Relaxed structures from a DFT study of an O vacancy near the interface of SiO2 on the polar faces of 4H-SiC (model 3)

They can include metastable forms and reference structures, such as a clean host or a free molecule. Learned potentials proposed many of the starting structures, and made any amorphous part.

A periodic cell (C91H8O61Si119, charge -1, net moment 1 μB), relaxed in r2SCAN:
279
Lattice="11.0972 0 0 -0.4268 11.089 0 -0.2774 0.1456 26.3739" pbc="T T T"
C 3.306 7.48 0.546
C 0.057 0.075 0.648
C 8.031 0.801 0.634
C 4.12 4.499 0.617
C 8.529 8.906 0.551
C 5.026 1.537 0.704
C 10.145 3.024 0.704
C 7.124 3.764 0.672
C 1.17 5.221 0.725
C 6.323 6.713 0.736
C 0.362 8.152 0.712
C 5.507 9.665 0.654
C 1.988 2.212 0.789
C 9.311 5.943 0.789
C 2.426 10.42 0.792
Si 9.781 1.276 1.226
Si 10.22 9.43 1.231
Si 6.736 2.027 1.308
Si 3.732 2.765 1.27
Si 0.737 3.51 1.339
Si 8.85 4.233 1.312
Si 5.85 4.99 1.301
Si 2.876 5.746 1.256
Si -0.091 6.448 1.342
Si 8.046 7.198 1.304
Si 5.029 7.95 1.272
Si 2.048 8.656 1.313
Si 7.221 10.147 1.252
Si 4.197 10.895 1.273
Si 1.63 0.542 1.588
C 9.742 1.278 3.154
C 6.737 2.02 3.184
C 3.735 2.766 3.175
C 0.754 3.506 3.221
C 8.86 4.23 3.199
C 5.865 4.981 3.183
C 2.892 5.736 3.162
C -0.086 6.461 3.22
C 8.025 7.21 3.188
C 5.019 7.943 3.166
C 2.049 8.666 3.205
C 10.17 9.42 3.156
C 7.193 10.147 3.15
C 4.175 10.888 3.176
C 1.618 0.541 3.373
Si 6.321 0.285 3.803
Si 8.451 2.504 3.818
Si 5.449 3.256 3.818
Si 2.466 4.007 3.825
Si 10.57 4.74 3.847
Si 7.585 5.474 3.818
Si 4.592 6.22 3.817
Si 1.618 6.949 3.846
Si 9.732 7.701 3.828
Si 6.738 8.431 3.808
Si 3.749 9.168 3.832
Si 8.893 10.646 3.808
Si 3.351 1.046 3.871
Si 0.318 1.794 3.881
Si 0.761 9.878 3.879
C 6.316 0.288 5.699
C 3.337 1.044 5.75
C 8.449 2.509 5.711
C 5.454 3.255 5.708
C 2.47 4.003 5.721
C 10.579 4.742 5.735
C 7.587 5.476 5.71
C 4.596 6.217 5.71
C 1.62 6.952 5.737
C 9.728 7.699 5.724
C 6.731 8.428 5.703
C 3.745 9.17 5.725
C 8.882 10.644 5.71
C 0.33 1.788 5.757
C 0.763 9.896 5.76
Si 6.736 2.018 6.333
Si 8.871 4.243 6.345
Si 5.876 4.985 6.341
Si 8.018 7.202 6.345
Si 7.169 10.147 6.338
Si 1.617 0.548 6.378
Si 9.724 1.28 6.36
Si 3.75 2.774 6.36
Si 0.763 3.515 6.374
Si 2.896 5.724 6.366
Si -0.089 6.469 6.369
Si 5.024 7.937 6.352
Si 2.045 8.671 6.383
Si 10.152 9.415 6.377
Si 4.184 10.89 6.359
C 9.726 1.28 8.233
C 6.73 2.02 8.211
C 3.742 2.775 8.236
C 8.877 4.248 8.22
C 5.872 4.986 8.22
C 8.023 7.205 8.227
C 5.021 7.933 8.237
C 7.166 10.143 8.22
C 4.174 10.89 8.238
C 1.614 0.551 8.268
C 0.766 3.514 8.258
C 2.893 5.725 8.252
C -0.084 6.476 8.257
C 2.042 8.676 8.271
C 10.157 9.421 8.263
Si 8.018 0.782 8.844
Si 7.164 3.757 8.835
Si 10.998 0.057 8.91
Si 5.012 1.536 8.859
Si 2.047 2.282 8.906
Si 10.149 3.006 8.872
Si 4.166 4.492 8.89
Si 1.188 5.241 8.905
Si 9.306 5.977 8.877
Si 6.317 6.711 8.864
Si 3.316 7.441 8.91
Si 0.335 8.198 8.929
Si 8.455 8.924 8.893
Si 5.457 9.657 8.867
Si 2.467 10.401 8.899
C 8.01 0.774 10.708
C 4.999 1.533 10.735
C 7.168 3.76 10.695
C 6.324 6.712 10.736
C 5.452 9.649 10.749
C -0.105 0.068 10.814
C 2.049 2.29 10.807
C 10.147 3.002 10.75
C 4.161 4.493 10.783
C 1.183 5.245 10.801
C 9.321 5.982 10.757
C 3.305 7.436 10.818
C 0.34 8.212 10.848
C 8.465 8.923 10.784
C 2.461 10.405 10.791
Si 6.729 2.024 11.271
Si 5.895 4.986 11.35
Si 1.611 0.56 11.424
Si 9.673 1.295 11.416
Si 0.742 3.518 11.407
Si 8.874 4.254 11.353
Si 8.033 7.182 11.423
Si 5.034 7.915 11.387
Si 7.167 10.144 11.369
Si 4.179 10.89 11.376
Si 3.767 2.779 11.464
Si 2.882 5.703 11.475
Si -0.087 6.479 11.46
Si 2.054 8.696 11.483
Si 10.149 9.444 11.498
C 6.719 1.994 13.066
C 8.899 4.258 13.178
C 5.875 4.981 13.167
C 7.146 10.127 13.241
C 1.611 0.588 13.307
C 9.623 1.298 13.326
C 0.717 3.523 13.284
C 8.042 7.167 13.284
C 5.035 7.883 13.26
C 4.192 10.881 13.256
C 3.791 2.775 13.427
C 2.87 5.681 13.434
C -0.063 6.492 13.376
C 2.084 8.72 13.423
C 10.16 9.471 13.466
Si 6.326 0.339 13.752
Si 0.24 1.798 13.823
Si 6.762 8.361 13.81
Si 3.364 1.024 13.897
Si 8.27 2.642 13.888
Si 5.666 3.278 13.919
Si 10.514 4.763 13.89
Si 4.648 6.133 13.874
Si 2.398 3.912 14.027
Si 7.548 5.286 14.045
Si 1.647 6.992 14.032
Si 9.695 7.69 13.981
Si 3.863 9.16 13.953
Si 0.805 9.994 14.049
Si 8.78 10.677 13.984
C 7.131 3.573 15.145
O 6.412 0.518 15.377
O 0.099 1.867 15.441
O 6.718 8.288 15.442
O 3.425 0.834 15.524
O 10.29 4.826 15.537
O 4.818 5.934 15.499
H 9.666 7.646 15.466
O 4.223 9.143 15.592
O 8.452 10.73 15.628
O 2.068 3.632 15.67
O 1.759 7.176 15.681
O 1.011 10.236 15.702
H 7.156 3.632 16.226
Si 7.093 11.125 16.446
Si 1.026 2.643 16.505
Si 5.565 8.758 16.471
Si 2.399 0.16 16.572
Si 10.546 4.867 17.122
Si 4.724 6.061 17.093
Si 1.87 6.755 17.238
O 1.71 1.437 17.323
O 6.307 9.956 17.281
O 7.844 1.211 17.502
O 0.032 3.409 17.529
O 3.192 5.897 17.536
O 5.234 7.551 17.498
O 0.615 5.855 17.563
O 2.71 10.528 17.808
O 5.522 4.905 17.883
O 9.351 5.442 18.064
O 1.82 7.876 18.412
Si 7.545 1.657 19.003
O 7.022 3.187 19.105
Si 5.729 4.146 19.291
Si 2.539 10.56 19.414
Si 9.597 6.242 19.474
O 10.526 7.591 19.471
O 6.435 0.703 19.726
O 4.45 3.24 19.725
Si 0.912 8.216 19.718
O 8.929 1.521 19.847
O 1.123 9.837 19.834
O 8.143 6.741 19.943
O 3.008 0.981 20.03
O 3.787 9.666 19.954
O 6.017 5.256 20.444
O 5.863 7.936 20.427
O 10.24 5.141 20.492
Si 3.77 2.205 20.784
Si 6.776 6.652 20.78
Si 4.762 8.96 21.025
O 1.383 7.638 21.174
Si 6.186 0.624 21.338
Si 8.99 1.546 21.456
O 4.909 1.529 21.723
O 2.793 3.035 21.771
O 5.544 10.171 21.788
O 9.551 2.97 21.942
Si 10.242 4.431 21.941
O 9.871 0.305 22.03
O 7.487 1.29 22.032
O 3.852 8.085 22.023
O 2.798 5.674 22.071
Si 2.498 7.255 22.279
O 7.156 6.673 22.362
O 0.624 4.258 22.536
Si 2.229 4.271 22.644
O 9.427 5.39 22.944
Si 8.127 6.125 23.523
Si 9.582 11.027 23.593
O 2.086 7.567 23.855
O 0.414 0.355 24.006
O 9.289 9.521 24.06
O 2.629 4.22 24.227
O 8.962 0.766 24.476
O 7.345 5.137 24.497
O 8.642 7.255 24.543
O 7.318 2.558 24.627
O 6.681 8.904 24.636
O 4.093 9.032 24.622
O 6.24 0.187 24.682
O 5.137 3.863 24.673
O 4.149 6.327 24.74
Si 3.262 7.68 25.02
Si 8.241 8.737 25.044
Si 3.878 4.758 25.124
Si 7.543 1.069 25.163
Si 6.664 3.888 25.205
Si 5.413 9.768 25.186
Si 0.917 0.533 25.516
O 1.454 2.079 25.727
O 1.792 10.622 25.725
H 4.735 1.68 25.981
H 9.905 3.215 25.98
H 0.842 5.35 26
H 6.06 6.839 26.016
H 0.123 8.254 25.988
H 9.075 6.078 26.077

A periodic cell (C91H8O61Si119), relaxed in r2SCAN:
279
Lattice="11.0972 0 0 -0.4268 11.089 0 -0.2774 0.1456 26.3739" pbc="T T T"
C 3.307 7.477 0.55
C 8.032 0.797 0.637
C 4.12 4.496 0.619
C 8.529 8.903 0.554
C 0.057 0.072 0.651
C 5.027 1.534 0.706
C 10.145 3.02 0.706
C 7.125 3.76 0.674
C 1.171 5.218 0.727
C 6.324 6.71 0.739
C 0.363 8.149 0.715
C 5.508 9.662 0.656
C 1.989 2.209 0.792
C 9.311 5.94 0.793
C 2.427 10.417 0.796
Si 9.782 1.272 1.224
Si 10.22 9.427 1.231
Si 6.737 2.024 1.307
Si 3.733 2.762 1.269
Si 0.737 3.507 1.338
Si 8.85 4.229 1.311
Si 5.851 4.986 1.3
Si 2.876 5.742 1.255
Si -0.09 6.445 1.341
Si 8.046 7.196 1.305
Si 5.029 7.947 1.272
Si 2.048 8.654 1.313
Si 7.221 10.144 1.252
Si 4.197 10.892 1.272
Si 1.63 0.538 1.589
C 9.742 1.274 3.157
C 6.737 2.016 3.187
C 3.736 2.762 3.178
C 0.754 3.502 3.223
C 8.861 4.227 3.202
C 5.865 4.978 3.185
C 2.893 5.732 3.164
C -0.086 6.458 3.223
C 8.025 7.207 3.192
C 5.019 7.94 3.17
C 2.049 8.663 3.209
C 10.169 9.417 3.16
C 7.193 10.144 3.154
C 4.176 10.885 3.18
C 1.618 0.537 3.377
Si 6.322 0.281 3.803
Si 8.452 2.5 3.816
Si 5.449 3.252 3.816
Si 2.467 4.004 3.822
Si 10.57 4.737 3.844
Si 7.585 5.471 3.815
Si 4.592 6.217 3.815
Si 1.619 6.946 3.844
Si 9.732 7.698 3.827
Si 6.738 8.428 3.807
Si 3.749 9.165 3.831
Si 8.893 10.642 3.808
Si 3.351 1.042 3.869
Si 0.318 1.79 3.879
Si 0.76 9.875 3.879
C 6.316 0.283 5.705
C 8.449 2.506 5.715
C 5.455 3.252 5.711
C 2.471 4 5.722
C 10.579 4.74 5.737
C 7.587 5.473 5.713
C 4.596 6.215 5.712
C 1.619 6.95 5.738
C 9.728 7.697 5.728
C 6.731 8.426 5.707
C 3.745 9.168 5.729
C 8.881 10.641 5.715
C 3.336 1.039 5.753
C 0.329 1.785 5.76
C 0.76 9.893 5.767
Si 6.736 2.013 6.329
Si 8.872 4.24 6.339
Si 5.876 4.982 6.335
Si 8.018 7.2 6.34
Si 5.024 7.935 6.348
Si 7.17 10.143 6.34
Si 1.616 0.545 6.376
Si 9.723 1.276 6.357
Si 3.75 2.77 6.354
Si 0.765 3.512 6.368
Si 2.895 5.722 6.359
Si -0.089 6.467 6.364
Si 2.044 8.668 6.381
Si 10.15 9.412 6.379
Si 4.183 10.887 6.357
C 9.725 1.274 8.236
C 6.73 2.013 8.214
C 3.742 2.769 8.236
C 8.878 4.245 8.222
C 5.871 4.984 8.221
C 8.023 7.202 8.229
C 5.02 7.933 8.24
C 7.168 10.137 8.233
C 4.174 10.888 8.243
C 1.612 0.549 8.274
C 0.768 3.511 8.258
C 2.89 5.724 8.251
C -0.084 6.475 8.258
C 2.042 8.675 8.275
C 10.152 9.417 8.276
Si 8.017 0.778 8.846
Si 7.163 3.75 8.822
Si 10.997 0.053 8.912
Si 5.013 1.533 8.856
Si 2.047 2.279 8.902
Si 10.153 2.999 8.859
Si 4.16 4.488 8.875
Si 1.187 5.239 8.898
Si 9.306 5.978 8.865
Si 6.317 6.711 8.853
Si 3.315 7.439 8.905
Si 0.336 8.196 8.927
Si 8.452 8.914 8.902
Si 5.456 9.655 8.868
Si 2.467 10.4 8.898
C 8.009 0.768 10.721
C 5.001 1.534 10.741
C 10.153 2.992 10.741
C 7.167 3.754 10.687
C 6.324 6.715 10.735
C -0.108 0.064 10.826
C 2.05 2.288 10.812
C 4.152 4.49 10.77
C 1.182 5.243 10.801
C 9.323 5.984 10.754
C 3.305 7.435 10.819
C 8.46 8.906 10.821
C 5.451 9.649 10.757
C 2.462 10.406 10.795
C 0.341 8.211 10.853
Si 6.728 2.021 11.273
Si 8.885 4.247 11.301
Si 5.88 4.986 11.3
Si 1.612 0.559 11.427
Si 9.673 1.292 11.415
Si 0.744 3.517 11.402
Si 8.029 7.16 11.428
Si 5.03 7.918 11.385
Si 7.161 10.139 11.382
Si 4.178 10.891 11.379
Si 3.766 2.778 11.455
Si 2.879 5.704 11.468
Si -0.081 6.48 11.456
Si 2.055 8.699 11.481
Si 10.152 9.44 11.507
C 6.722 2.003 13.084
C 8.911 4.26 13.125
C 5.862 4.992 13.118
C 1.61 0.593 13.312
C 9.618 1.306 13.342
C 0.714 3.525 13.284
C 5.034 7.884 13.264
C 7.144 10.118 13.262
C 4.196 10.889 13.264
C 3.797 2.785 13.439
C 2.874 5.683 13.435
C -0.057 6.493 13.38
C 8.032 7.117 13.358
C 2.085 8.728 13.418
C 10.154 9.469 13.477
Si 6.326 0.342 13.77
Si 0.245 1.802 13.833
Si 6.745 8.36 13.844
Si 3.365 1.028 13.909
Si 8.29 2.66 13.852
Si 5.654 3.305 13.883
Si 10.517 4.765 13.886
Si 7.542 5.271 13.877
Si 4.642 6.141 13.874
Si 2.395 3.92 14.034
Si 1.657 7.003 14.033
Si 9.72 7.69 14.013
Si 3.859 9.168 13.955
Si 8.778 10.676 14.005
Si 0.809 9.998 14.059
C 7.169 3.733 15.104
O 6.437 0.578 15.388
O 0.095 1.875 15.447
O 3.427 0.843 15.533
O 10.208 4.827 15.52
O 4.875 5.923 15.489
H 9.705 7.655 15.496
O 6.706 8.264 15.471
O 4.225 9.158 15.589
O 8.447 10.726 15.644
O 2.058 3.642 15.669
O 1.783 7.21 15.671
O 1.013 10.247 15.706
H 7.174 3.725 16.19
Si 1.022 2.652 16.513
Si 5.546 8.76 16.49
Si 7.092 11.137 16.468
Si 2.4 0.168 16.586
Si 10.517 4.879 17.108
Si 4.717 6.05 17.09
Si 1.869 6.759 17.225
O 1.709 1.449 17.328
O 6.288 9.968 17.279
O 7.853 1.225 17.511
O 0.018 3.43 17.515
O 0.587 5.881 17.488
O 3.176 5.865 17.483
O 5.196 7.55 17.502
O 2.711 10.529 17.811
O 5.519 4.903 17.881
O 9.335 5.454 18.058
O 1.837 7.849 18.422
Si 7.551 1.668 19.02
O 7.024 3.197 19.101
Si 5.726 4.148 19.299
Si 2.542 10.557 19.423
Si 9.592 6.241 19.481
O 10.534 7.579 19.46
O 6.441 0.708 19.729
O 4.449 3.238 19.722
Si 0.919 8.204 19.724
O 1.128 9.825 19.825
O 8.937 1.534 19.855
O 3.006 0.98 20.03
O 8.141 6.744 19.95
O 3.793 9.667 19.951
O 6.013 5.263 20.442
O 5.862 7.94 20.426
O 10.237 5.127 20.479
Si 3.768 2.204 20.787
Si 6.773 6.656 20.79
Si 4.764 8.962 21.031
O 1.384 7.629 21.178
Si 6.189 0.627 21.344
Si 8.995 1.549 21.468
O 4.909 1.53 21.721
O 2.791 3.036 21.769
O 5.547 10.173 21.79
Si 10.244 4.434 21.941
O 9.872 0.302 22.033
O 7.489 1.296 22.034
O 9.557 2.972 21.954
O 3.85 8.09 22.024
O 2.81 5.673 22.072
Si 2.502 7.251 22.285
O 7.148 6.674 22.369
O 0.628 4.271 22.531
Si 2.232 4.273 22.645
O 9.427 5.404 22.928
Si 8.127 6.125 23.524
Si 9.585 11.022 23.595
O 2.087 7.562 23.858
O 0.416 0.351 24.007
O 9.291 9.515 24.062
O 2.63 4.218 24.228
O 8.964 0.76 24.479
O 7.355 5.128 24.496
O 7.319 2.553 24.63
O 8.641 7.251 24.55
O 6.682 8.901 24.639
O 4.091 9.03 24.625
O 6.24 0.185 24.684
O 5.139 3.862 24.674
O 4.152 6.325 24.745
Si 3.263 7.677 25.022
Si 8.241 8.734 25.044
Si 3.88 4.756 25.123
Si 7.544 1.064 25.164
Si 6.667 3.884 25.204
Si 5.413 9.765 25.186
Si 0.919 0.528 25.516
O 1.456 2.075 25.731
O 1.794 10.617 25.729
H 4.736 1.677 25.983
H 9.904 3.211 25.982
H 0.842 5.347 26.002
H 6.061 6.837 26.019
H 0.124 8.251 25.99
H 9.074 6.076 26.08

A periodic cell (C91H8O61Si119, charge +1, net moment 1 μB), relaxed in r2SCAN:
279
Lattice="11.0972 0 0 -0.4268 11.089 0 -0.2774 0.1456 26.3739" pbc="T T T"
C 3.31 7.48 0.546
C 0.057 0.07 0.648
C 8.031 0.797 0.633
C 4.123 4.498 0.616
C 8.53 8.902 0.55
C 5.027 1.535 0.703
C 10.147 3.018 0.701
C 7.125 3.76 0.67
C 1.175 5.215 0.722
C 6.326 6.712 0.735
C 0.365 8.148 0.709
C 5.509 9.664 0.652
C 1.994 2.201 0.781
C 9.313 5.938 0.787
C 2.43 10.424 0.785
Si 9.775 1.271 1.221
Si 10.216 9.423 1.227
Si 7.222 10.145 1.248
Si 6.739 2.025 1.303
Si 3.738 2.769 1.268
Si 0.732 3.51 1.338
Si 8.848 4.23 1.306
Si 5.853 4.988 1.295
Si 2.88 5.746 1.252
Si -0.091 6.444 1.336
Si 8.046 7.197 1.299
Si 5.031 7.95 1.267
Si 2.047 8.651 1.31
Si 4.203 10.894 1.27
Si 1.619 0.535 1.591
C 9.744 1.272 3.154
C 6.738 2.015 3.185
C 3.736 2.762 3.176
C 0.757 3.5 3.219
C 8.863 4.226 3.198
C 5.867 4.978 3.182
C 2.895 5.733 3.162
C -0.083 6.457 3.218
C 8.027 7.205 3.188
C 5.021 7.941 3.166
C 2.051 8.666 3.204
C 10.172 9.416 3.156
C 7.195 10.143 3.151
C 4.177 10.885 3.178
C 1.619 0.536 3.376
Si 6.323 0.281 3.801
Si 8.45 2.5 3.814
Si 5.451 3.253 3.814
Si 2.469 4.006 3.821
Si 10.569 4.738 3.842
Si 7.585 5.471 3.813
Si 4.595 6.218 3.812
Si 1.62 6.947 3.842
Si 9.731 7.698 3.825
Si 6.739 8.428 3.804
Si 3.751 9.166 3.829
Si 8.892 10.641 3.807
Si 3.353 1.042 3.868
Si 0.316 1.79 3.88
Si 0.759 9.874 3.88
C 6.318 0.282 5.703
C 8.451 2.505 5.712
C 5.456 3.251 5.708
C 2.473 4 5.72
C 10.582 4.739 5.733
C 7.589 5.473 5.711
C 4.598 6.214 5.709
C 1.621 6.95 5.735
C 9.73 7.696 5.726
C 6.733 8.425 5.705
C 3.747 9.167 5.726
C 8.883 10.639 5.713
C 3.338 1.039 5.751
C 0.331 1.784 5.759
C 0.762 9.892 5.766
Si 6.738 2.011 6.328
Si 8.874 4.238 6.338
Si 5.878 4.981 6.334
Si 8.02 7.199 6.34
Si 5.026 7.934 6.348
Si 7.172 10.141 6.34
Si 1.619 0.544 6.377
Si 9.725 1.275 6.357
Si 3.753 2.768 6.355
Si 0.768 3.511 6.369
Si 2.899 5.721 6.359
Si -0.085 6.466 6.364
Si 2.048 8.667 6.381
Si 10.153 9.41 6.38
Si 4.186 10.886 6.357
C 9.726 1.274 8.236
C 6.731 2.013 8.212
C 3.743 2.77 8.235
C 8.88 4.245 8.22
C 5.872 4.984 8.22
C 2.891 5.724 8.249
C 8.024 7.201 8.228
C 5.021 7.932 8.239
C 7.169 10.136 8.232
C 4.175 10.888 8.241
C 1.613 0.549 8.273
C 0.769 3.511 8.257
C -0.082 6.475 8.257
C 2.043 8.675 8.274
C 10.153 9.417 8.276
Si 8.019 0.776 8.848
Si 7.165 3.748 8.822
Si 10.999 0.052 8.915
Si 5.015 1.531 8.857
Si 2.05 2.277 8.905
Si 10.156 2.998 8.861
Si 4.163 4.486 8.877
Si 1.19 5.238 8.901
Si 9.309 5.977 8.867
Si 6.319 6.71 8.855
Si 3.317 7.438 8.908
Si 0.339 8.194 8.931
Si 8.454 8.912 8.905
Si 5.458 9.653 8.87
Si 2.469 10.399 8.9
C 8.009 0.768 10.72
C 5.001 1.534 10.74
C 10.154 2.991 10.741
C 7.167 3.754 10.685
C 6.325 6.715 10.734
C -0.108 0.064 10.826
C 2.05 2.288 10.812
C 4.151 4.49 10.77
C 1.183 5.244 10.801
C 9.324 5.984 10.754
C 3.305 7.435 10.819
C 8.461 8.906 10.822
C 5.451 9.649 10.757
C 2.462 10.407 10.795
C 0.341 8.211 10.853
Si 6.727 2.023 11.277
Si 8.884 4.249 11.305
Si 5.879 4.988 11.303
Si 1.611 0.561 11.432
Si 9.671 1.293 11.421
Si 0.743 3.519 11.407
Si 8.028 7.161 11.433
Si 5.028 7.919 11.39
Si 7.159 10.14 11.387
Si 4.177 10.893 11.384
Si 3.766 2.78 11.461
Si 2.878 5.706 11.474
Si -0.082 6.481 11.462
Si 2.054 8.701 11.486
Si 10.151 9.441 11.514
C 6.723 2.002 13.085
C 8.912 4.259 13.125
C 5.863 4.991 13.119
C 1.611 0.594 13.313
C 9.619 1.305 13.344
C 0.714 3.525 13.285
C 5.034 7.883 13.264
C 7.145 10.116 13.263
C 4.196 10.888 13.264
C 3.799 2.785 13.439
C 2.874 5.683 13.435
C -0.056 6.493 13.383
C 8.033 7.115 13.36
C 2.086 8.729 13.417
C 10.155 9.469 13.479
Si 6.325 0.342 13.776
Si 0.244 1.803 13.84
Si 3.365 1.028 13.915
Si 8.287 2.662 13.859
Si 5.654 3.305 13.889
Si 10.516 4.765 13.894
Si 7.541 5.27 13.883
Si 4.642 6.14 13.88
Si 6.744 8.359 13.851
Si 2.394 3.921 14.04
Si 1.659 7.006 14.039
Si 9.72 7.69 14.02
Si 3.859 9.169 13.961
Si 8.776 10.676 14.013
Si 0.809 10 14.065
C 7.168 3.734 15.107
O 6.439 0.58 15.389
O 0.093 1.879 15.45
O 3.427 0.84 15.535
O 10.197 4.822 15.521
O 4.875 5.919 15.491
H 9.704 7.657 15.502
O 6.705 8.261 15.475
O 4.227 9.16 15.589
O 8.445 10.726 15.646
O 2.058 3.642 15.668
O 1.792 7.219 15.67
O 1.012 10.249 15.707
H 7.172 3.727 16.194
Si 1.022 2.654 16.52
Si 5.545 8.758 16.497
Si 7.091 11.138 16.475
Si 2.401 0.167 16.592
Si 10.511 4.881 17.111
Si 4.712 6.047 17.095
Si 1.867 6.763 17.227
O 1.71 1.45 17.328
O 6.287 9.968 17.28
O 7.85 1.23 17.511
O 0.022 3.436 17.518
O 0.577 5.895 17.469
O 3.17 5.86 17.478
O 5.189 7.548 17.503
O 2.709 10.527 17.815
O 5.515 4.9 17.882
O 9.33 5.451 18.062
O 1.837 7.848 18.425
Si 7.548 1.671 19.022
O 7.019 3.198 19.103
Si 5.721 4.148 19.303
Si 2.538 10.558 19.428
Si 9.586 6.242 19.485
O 10.533 7.576 19.46
O 6.44 0.708 19.73
O 4.443 3.24 19.726
Si 0.914 8.204 19.725
O 1.123 9.825 19.827
O 8.935 1.537 19.853
O 8.136 6.749 19.948
O 3.002 0.981 20.031
O 3.789 9.668 19.955
O 6.007 5.266 20.443
O 5.856 7.943 20.423
O 10.227 5.127 20.486
Si 3.764 2.204 20.789
Si 6.767 6.66 20.786
Si 4.761 8.965 21.033
O 1.38 7.628 21.179
Si 6.186 0.628 21.344
Si 8.994 1.547 21.464
O 4.907 1.532 21.723
O 2.784 3.033 21.773
O 5.544 10.175 21.795
Si 10.239 4.43 21.944
O 9.868 0.295 22.027
O 7.489 1.295 22.036
O 9.565 2.963 21.96
O 3.849 8.092 22.03
O 2.812 5.672 22.075
Si 2.501 7.25 22.28
O 7.143 6.682 22.367
O 0.623 4.28 22.539
Si 2.228 4.273 22.643
O 9.413 5.39 22.938
Si 8.118 6.125 23.519
Si 9.584 11.014 23.584
O 2.088 7.558 23.859
O 0.413 0.357 24.004
O 9.312 9.506 24.063
O 2.625 4.218 24.23
O 8.961 0.738 24.482
O 7.333 5.142 24.499
O 7.34 2.56 24.63
O 8.634 7.248 24.552
O 6.689 8.92 24.633
O 4.093 9.031 24.626
O 6.228 0.199 24.686
O 5.135 3.843 24.679
O 4.16 6.322 24.746
Si 3.269 7.673 25.011
Si 8.246 8.735 25.034
Si 3.881 4.752 25.114
Si 7.543 1.066 25.154
Si 6.666 3.884 25.196
Si 5.413 9.773 25.177
Si 0.909 0.526 25.51
O 1.471 2.069 25.738
O 1.802 10.634 25.732
H 4.737 1.679 25.98
H 9.906 3.209 25.977
H 0.848 5.343 25.997
H 6.063 6.837 26.014
H 0.125 8.25 25.984
H 9.073 6.077 26.074
